r²SCAN predicts that La2Pd4ZnAl3 (C222) has a c-axis lattice parameter of 10.04 angstrom.
r²SCAN gives a Pd-on-Rh substitution (Pd_{Rh}) in YbRh2Si2 (I4/mmm) (1/10 substitution) (remark: doubtful) a c-axis lattice parameter of 9.984 angstrom.